Compound & System & Theory & Remark & Indium 3d core-level binding energy minus its mean value in the film without defects [eV] \\
\hline
amorphous InGaZnO4 of low density (5.24 g/cm³) & In atom (neighbours O at 2.02, 2.06, 2.06 and 2.09 Å; nearest metal Ga at 3.29 Å; 2.39 Å from the defect) at an O vacancy (charge +2; the missing O was bonded to 1 In, 1 Ga and 1 Zn; nearest metals Ga at 2.1 Å, In at 2.4 Å, Zn at 2.4 Å, Zn at 2.8 Å and In at 3.2 Å) & LAK ΔSCF on r2SCAN geometries & not checked against measurements; a learned potential made the glass; without the cell's charged background, about 0.2 eV higher per unit of positive charge & 0.31 \\